Simulation summary

[r2SCAN meta-GGA] Hf4AlC3 (space group P63/mmc), on the lattice of Hf4InC3: DOS within ~0.4 eV of EF = 0.213 states/eV per atom
[SOGGA] hexagonal NbCo₃Ge₂ (space group P6₃/mmc): DOS within ~0.4 eV of EF = 0.716 states/eV per atom, spin polarization P close to the Fermi level = 2.80 %, largest local magnetic moment (spin contribution) = 0.060 μ_B
[r2SCAN meta-GGA] tetragonal HfMn₂Cu₃ (space group P4/mmm): DOS within ~0.4 eV of EF = 0.678 states/eV per atom, spin polarization P close to the Fermi level = 7.36 %, largest local magnetic moment (spin contribution) = 4.091 μ_B
[optB88-vdW] monoclinic TiSiGe (space group P2/c): DOS within ~0.4 eV of EF = 0.382 states/eV per atom